compound, case, functional, remark, ¹⁷O NMR quadrupolar coupling parameter C_Q [MHz]
amorphous InGaZnO₄ quenched at 3 K/ps, "O atom (bonded to 3 Ga; 2.77 Å from the defect) at an O vacancy (charge 0; the missing O was bonded to 2 Ga and 2 Zn; nearest metals Ga at 1.5 Å, Zn at 1.8 Å, Zn at 1.9 Å, Ga at 2.4 Å and Zn at 3.5 Å)", HSE06 on r2SCAN geometries, such values missed their lab check; a learned potential made the glass, 6.55
amorphous indium gallium zinc oxide with an atomic ratio of In:Ga:Zn = 2:1:1, "O atom (bonded to 1 In, 2 Ga and 1 Zn at 1.87 to 2.32 Å), pristine, quenched model 7", HSE06 on r2SCAN geometries, such values missed their lab check; a learned potential made the glass, 3.14